First-principles data

crystal; space group; method; average volume per atom [Å^3/atom]
CaTaGe; P4/nmm, tetragonal; r2SCAN; 22
CaCdBi2S4Br2; C2/m, monoclinic; r2SCAN+rVV10; 26